First-principles data

At the r2SCAN-D4//ωB97X-D3(BJ) level, the gas-phase dissociative electron attachment e⁻ + IrCp(C2H4) → Ir(C2H4)⁻ + Cp (remark: not checked against measurements; a ground state's spin is unsure) shows an E_th (thermochemical, 0 K) of 3.06 eV. According to rev-vdW-DF2, an ordered monolayer of the thiol C11H24OS (R-SH → RS* + H*, R = 11-hydroxyundecyl, H* on a surface anion) on bare monoclinic HfO2(-111) (2.29 molecules per nm², 1 per cell) (remark: not checked against measurements) has an average reaction energy per adsorbate (uncoated surface and gas as reference, negative = favourable) of -2.45 eV and a reaction energy per unit area relative to the uncoated surface and gas-phase molecules (negative = favorable) of -5.6 eV/nm². According to r²SCAN, ordered Ge-for-Si substitution (1 per 8 Si sites) in Si in Fd-3m (electrically neutral P-43m cell of Si7Ge, shear loading along [11-2] on (111), fully relaxed apart from the imposed shear) (remark: on a k-mesh that may miss the band edges) has a computed energy gap between the highest occupied and lowest unoccupied states at 0% shear strain (vanishing if the guest species supplies carriers) of 0.59 eV, a computed energy gap between the highest occupied and lowest unoccupied states at 1.4% shear strain (vanishing if the guest species supplies carriers) of 0.53 eV, a computed energy gap between the highest occupied and lowest unoccupied states at 3.5% shear strain (vanishing if the guest species supplies carriers) of 0.41 eV, a computed energy gap between the highest occupied and lowest unoccupied states at 7% shear strain (vanishing if the guest species supplies carriers) of 0.12 eV, a computed energy gap between the highest occupied and lowest unoccupied states at 10.5% shear strain (vanishing if the guest species supplies carriers) of 0.00 eV and a computed energy gap between the highest occupied and lowest unoccupied states at 14% shear strain (vanishing if the guest species supplies carriers) of 0.00 eV. At the ωB97X-D3(BJ) level, gaseous InMe2(NHtBu) (name: (tert-butylamido)dimethylindium) shows a zero-point energy E_ZP of 5.710 eV. According to r2SCAN on HSE06 geometries, the (Mg_Zn–F_i) defect complex in Ga1 In1 O4 Zn1 in P2/m (Ga and Zn ordered in rows, charge 0, spin 1/2, about C1 symmetry, nucleus: Mg with 1 F at 1.88 Å and 5 O at 1.96 to 2.18 Å, part of the defect, 2.18 Å from the atom with the most spin) (remark: a lower, rearranged state exists) has a ²⁵Mg quadrupolar coupling constant C_Q of -10.8 MHz and a Voronoi spin population of the atom of 0.002 electrons. At the r²SCAN level, a Ga atom (bonded to 4 O at 1.80 to 1.84 Å) in a-In–Ga–Zn–O with cation ratio In:Ga:Zn = 1:3:2 (pristine structure from quench run 1) (remark: such values missed their lab check; a learned potential made the glass) shows a ⁷¹Ga quadrupolar coupling constant C_Q of 8.7 MHz and an asymmetry parameter of the nuclear quadrupole interaction of 0.82. At the RPBE-D3//r2SCAN+rVV10 level, tBuNH2 adsorbed on bare Ge(100), with buckled dimers (p(2×2)) (non-dissociative adsorption, θ = 0.78 nm⁻²) (remark: the same calculation in r2SCAN+rVV10 missed its lab check) shows an adsorbate binding energy E_b (more negative = stronger binding) of -1.12 eV. According to rev-vdW-DF2, the reaction Mo(PhEt)2* + O* → Mo(cyclo[C(CHCH3)CHCHCHCHCH])(PhEt)* + OH* on Mo(111) (PhEt: ethylbenzene) (remark: this method puts whole depositions too far uphill) has a reaction energy relative to isolated adsorbed species, without coadsorbate interactions of -3.26 eV. According to r2SCAN+rVV10, an unsupported 5-cation-layer slab model of the (11-20) surface of α-Al2O3 (corundum, R-3c) (4.8 x 4.8 x 13.0 Å reference cell for hkl, uncovered surfaces) (remark: not checked against measurements) has an effective coordination number in cation layer 1 from the surface, averaged over both faces of 4.5, an effective coordination number in cation layer 2 from the surface, averaged over both faces of 5.8 and an effective coordination number in cation layer 3 from the surface, averaged over both faces of 5.8. At the ωB97X-D3(BJ) level, gaseous ScF (name: scandium monofluoride) shows a zero-point energy E_ZP of 0.043 eV and a harmonic frequency ω_e of 690 cm-1. At the r2SCAN+rVV10 level, a pseudomorphic Au overlayer on single-layer MoS2 shows a film strain from lattice mismatch, own FCC (111) reference (+ = tensile, − = compressive) of 9.4 %. At the PBEsol + a wind-force scattering model level, the jump of one matrix aluminum atom into an adjacent vacant aluminum site in Al3 Os2 in I4/mmm (initial site Al 2a, final site Al 4e, jump distance 2.78 Å, jump vector [0, 0, 0.2] in crystal coordinates) (remark: the same calculation in r2SCAN missed its lab check; its sign is often wrong in transition metals) shows a K (= Z*_w·ρ, j ∥ jump direction, negative along the electron flow) of -110 μΩ·cm.